We ran GGA-PBEsol on ErRuAuSn in I-4m2 (remark: doubtful: the cell and its end members may not have kept one structure) and found that its energy of mixing from ErAu2Sn and ErRu2Sn in the Fm-3m structure is 179.1 meV/atom.